Calculated properties

| Crystal | Symmetry | Theory | me* [m_e] |
|---|---|---|---|
| In2GaAlN4 | Pm | LDA | 0.13 |